Simulation summary

## cuprite Cu₂O, magnesium substituting for copper (Mg_{Cu})
DD-RSH-CAM results
remark: spin-orbit coupling matters here, and is left out; this method missed its lab check
ε(+/0) − E_v: 1.66 eV
E_c − ε(+/0): 0.68 eV

## cubic RuAl [Pm3̄m]
RPBE on rescaled r2SCAN geometries results
remark: not checked against measurements
bulk ballistic G/A along [111] (T = 300 K): 1.35 ×10¹⁵ S/m²

## S + Re system (two neutral atoms in free space), lowest state found, referenced to the free atoms
scalar-relativistic r2SCAN results
remark: not checked against measurements; lacks spin-orbit coupling, which matters here
potential energy of interaction with the atoms 1.6 Å apart: 2.814 eV
potential energy of interaction with the atoms 1.8 Å apart: -2.336 eV
potential energy of interaction with the atoms 2 Å apart: -4.248 eV

## c-Si, vacancy–fluorine defect pair (v_{Si}–Fᵢ), charge -1, spin 1, about C3v symmetry, nucleus: F with 1 Si at 1.63 Å, part of the defect, 2.82 Å from the atom with the most spin
r2SCAN on HSE06 geometries results
remark: rough, as it's sensitive to the k-mesh; in a test radical the isotropic part was over 25% off the all-electron value
isotropic ¹⁹F hyperfine coupling constant: 29.2 MHz
¹⁹F axial hyperfine parameter (A∥ − a_iso)/2: -6.39 MHz

## decomposition of surface-bound CH₂C(O)CHC(CH₂)O to surface-bound CH₂C(O)CHC(CH)O and hydrogen adatom on Ru(0001)
r2SCAN+rVV10//rev-vdW-DF2 results
remark: the same calculation in rev-vdW-DF2 missed its lab check
energy barrier for the surface reaction from the adsorbed initial state: 0.98 eV

## monoclinic HfO₂, tungsten substituting for hafnium (W_{Hf}), charge -1, spin 3/2, about C1 symmetry, nucleus: Hf with 7 O at 2.04 to 2.24 Å, 3.41 Å from the atom with the most spin
PBEsol on HSE06 geometries results
local spin population from Voronoi analysis: 0.011 electrons

## C11b WSi2(110) / about 10 Å of melt-quenched TaN / C11b WSi2(110) junction, most stable of 3 small samples, stacking sequence given bottom to top, close-packed rows aligned
r2SCAN meta-GGA results
remark: a learned potential made the glass
mean Bader partial charge of N in the interlayer: -1.68 e
mean Bader partial charge of Ta in the interlayer: 1.77 e

## orthorhombic TaRuSi [Ima2], relaxed using the r2SCAN functional, c the shortest axis and b the longest
HSE06 + Boltzmann transport with a constant relaxation time results
remark: the same calculation in r2SCAN missed its lab check on Hall coefficients for a constant mean free path; so anisotropic that a polycrystal's value can lie far from the mean
low-field ordinary Hall constant at 295 K for a field applied along the a direction (positive if hole-like): -4.09 ×10⁻¹⁰ m³/C
low-field Hall coefficient R_0 for H ∥ b at T = 295 K: -6.91 ×10⁻¹⁰ m³/C
initial slope dρ_H/dB of the ordinary Hall resistivity at 295 K for B ∥ c (negative if electron-like): -1.36 ×10⁻¹⁰ m³/C
ordinary Hall coefficient R_0 in the weak-field limit at 295 K, averaged over directions (negative for electron-like carriers): -4.12 ×10⁻¹⁰ m³/C

## thermal ALD of Rh on Rh(111) from Rh(CH2CHCHCH2)Cp, then O3, doses: 10 Pa for 2 s then 100 Pa for 10 s, with 5 s purges
a mean-field microkinetic model on RPBE//rev-vdW-DF2 (worse than guessing on published processes) results
remark: this model missed its lab check; the precursor already loosens a ligand as it lands; the model has no sink for the precursor's carbon, so any that stays limits growth
onset temperature of the ALD window in a scan from 50 to 400 °C: 150 °C

## α-cristobalite SiO₂(101) surface with 4.9 single silanol groups per nm², surface O atom (bonded to H and Si, and to Hf of the adsorbate; level with the adsorbate-free surface's top heavy atom) beside the adsorbed product of the step Hf-O-H* + SiMe3(NMe2) → Hf-O-SiMe3* + HNMe2 (earlier: HfCl4 binds at O-H and loses Cl as HCl, then H2O replaces the grafted group's Cl with OH, releasing HCl (three times)), coverage = 0.61/nm2
r2SCAN ΔSCF on r2SCAN+rVV10 geometries results
remark: its lab check passed, but had no case like this; the product may have lower forms
E_B(O 1s) (adsorbate-free surface E_vac = 0, calibrated to one experimental line): 539.59 eV
O 1s core-level shift with respect to the substrate line: 1.62 eV
initial-state term of ΔE_B(O 1s) relative to the substrate line: 1.31 eV
final-state (screening) contribution to the O 1s binding energy shift from the substrate line: 0.31 eV

## interstitial H in amorphous Ga2O3, charge +1, as a hydroxyl whose O is bonded to Ga at 1.90 Å, Ga at 2.01 Å, with the next O 2.17 Å from H
r2SCAN meta-GGA results
remark: a learned potential made the glass; this method's wavenumbers just missed their lab check
harmonic O-H stretching frequency: 3671 1/cm
interatomic distance of the O–H bond: 0.969 Å
QTAIM charge of H: 0.59 e

## OH/NH-terminated β-Si₃N₄(0001) (6.0 and 6.0 nm⁻², respectively), ordered monolayer of the silanetriol C6H8O3Si (O-H* + R-Si(OH)3 → O-Si(OH)2R* + H2O, R = phenyl), 2 × 10¹⁴ molecules/cm², 1 per cell
BEEF-vdW on rev-vdW-DF2 geometries results
remark: not checked against measurements; the silanes aren't cross-linked
grafting energy per molecule from the vapour onto the ungrafted surface (favourable when negative): -0.94 eV

## amorphous InGaZnO₄ with an O vacancy, quenched at a rate of 3 K/ps, independent structural model 6 with 168 atoms
HSE06 (relaxed in HSE06) + transition-state theory with r2SCAN prefactors results
remark: a learned potential made the glass; not checked against measurements
lg(D / cm² s⁻¹) at 100 °C for q = +2: -20.7
lg(D / cm² s⁻¹) at 200 °C for q = +2: -16.6
lg(D / cm² s⁻¹) at 300 °C for q = +2: -14.0
lg(D / cm² s⁻¹) at 400 °C for q = +2: -12.2

## the reaction CHCHCHCCH* → CHCCHCHC* + H* on Cu(111)
harmonic transition-state theory on optB88-vdW//rev-vdW-DF2 results
remark: the same calculation in rev-vdW-DF2 missed its lab check on barriers
lg(k_fwd/s⁻¹) at 200 °C: 2.0
lg(k_fwd/s⁻¹) at 300 °C: 3.9
lg(k_fwd/s⁻¹) at 400 °C: 5.3
log10 k_b (s⁻¹ per site, unit coverages) at 300 °C: 7.9

## the reaction Rh(acac)3* → Rh(acac)2* + acac* on Si-terminated MnP-type RhSi(011) (axes b < a < c) precovered with 2.5 N(CH3)2 per nm², 1.58 nm² cell, acac: acetylacetonate
harmonic transition-state theory on rev-vdW-DF2 results
remark: this method missed its lab check on clean surfaces' barriers; a lower path may have been missed; may be too fast, as any rise to the separated fragments isn't counted
lg(k_fwd/s⁻¹) at 200 °C: -1.9
lg(k_fwd/s⁻¹) at 300 °C: 0.2
lg(k_fwd/s⁻¹) at 400 °C: 1.7

## rutile TiO2 with 2 Al for Ti and 1 O vacancy in 16 formula units, lowest arrangement found, (101) film strained 50% of the way to the lattice of IrO2, space group Cm, the ideal rutile cell's axes
r2SCAN+rVV10 results
remark: not checked against measurements; the rutile cell can't hold a distortion that may lower it; functionals give different space groups; for one orientation of the dopants; the cell is polar, so this may be a frozen ferroelectric's response; undoped rutile TiO2 comes out much too soft; includes local shifts around the defects
P_ion (formal charges): 7.7 μC/cm2